Computed values

Cr6ScSi6 (space group P6/mmm) / r²SCAN / colour parameter L* 76 / a* coordinate in CIELAB color space -2 / CIELAB yellow-blue coordinate b* 4 / CIE 1976 a,b chroma 5